Crystal; Symmetry; Functional; Result
Ba6Zn5Ga; Cmmm, No. 65; r²SCAN; "shortest Ba–Zn bond length 3.49 Å; shortest Ba–Ga bond length 3.52 Å"
Zr6CoGa2; P-62m; r²SCAN; "Vzz(Co) 9.27 ×10²¹ V/m²; electric field gradient asymmetry η at the cobalt nucleus 0.00; magnitude of the Co quadrupole coupling constant 94.1 MHz; frequency of the uppermost Co NQR line 20.2 MHz; Vzz(Ga) 9.22 ×10²¹ V/m²; electric field gradient asymmetry η at the gallium nucleus 0.00"
Sc4GaSbN; Cmcm, No. 63; r²SCAN; "Sc-3d N(EF) per eV per Sc atom 0.86; Ga-4s N(EF) per eV per Ga atom 0.013; Ga-4p N(EF) per eV per Ga atom 0.18; Sb-5s N(EF) per eV per Sb atom 0.008; Sb-5p N(EF) per eV per Sb atom 0.056; N-2p N(EF) per eV per N atom 0.039"
LuTiO3; Cc, No. 9; r2SCAN+U; "Bader volume averaged over Lu sites 11.5 Å³; Bader volume averaged over Ti sites 9.3 Å³; Bader volume averaged over O sites 13.4 Å³"
YRh4ZnGa2; P4/mmm; r²SCAN; "imaginary part of the interband dielectric function at 0.5 eV 25; imaginary part of the interband dielectric function at 0.75 eV 24; imaginary part of the interband dielectric function at 1 eV 23; imaginary part of the interband dielectric function at 1.25 eV 22; imaginary part of the interband dielectric function at 1.5 eV 24; imaginary part of the interband dielectric function at 2 eV 20"
Ca6Bi2AsP; P21/c; r2SCAN+rVV10; "Pugh's ratio B/G 1.90; longitudinal elastic wave velocity (vl) 4.12 km/s; shear-wave speed cs 2.29 km/s; average acoustic velocity 2.55 km/s; Debye temp. 240 K; κL,min 0.48 W m⁻¹ K⁻¹"
Ca2PtGe2; C2/m; r²SCAN; bulk elastic modulus 72 GPa
Pd14AgTe; Amm2, No. 38; r²SCAN; "Te 5p orbital occupancy per atom 3.8; occupied Te 5p band centre relative to EF -5.58 eV"
SrCeAg2F8; Pmmm, No. 47; r2SCAN shifted to the HSE06 gap; "calculated offset of the absorption onset above the band gap 0.16 eV; photon energy at which the direct absorption coefficient reaches 10 μm⁻¹ 1.91 eV; direct-transition absorption coefficient α(589 nm) 4.4 per μm; ideal solar cell efficiency η (thickness L = 0.5 μm, direct absorption) 24.2 %"
NiPt; R-3m; r²SCAN; "absorption cross section per unit volume of a small sphere in water from 400 to 700 nm 14 μm²/μm³; absorption cross section per unit volume of a small sphere in water from 700 to 1350 nm 3.0 μm²/μm³"
NaCr2ThO8; I-4m2; r2SCAN+U; E_f -2.44 eV/atom
C32H16Cl2N8Sn; P-1; r2SCAN+rVV10; average volume per atom 10.8 Å3/atom